Computed values

Calculations on pyrochlore Y$_{2}$Ge$_{2}$O$_{7}$ (Fd$\bar{3}$m) with HSE06 yield a theoretical direct band gap of 5.31 eV and a theoretical band-gap energy (incl. SOC) of 5.19 eV.

With r2SCAN+U, we obtain for Zn2W3O8 (R-3m) a B$_{0}$ of 176 GPa.

Calculations on Zn$_{5}$OS$_{4}$ (I$\bar{4}$) with r2SCAN+rVV10 yield a B$_{0}$ of 92 GPa.

Calculations on Cs$_{4}$VSe$_{4}$ (P4$_{2}$/nmc) with r2SCAN yield a cell volume per atom of 41.4 Å^3/atom.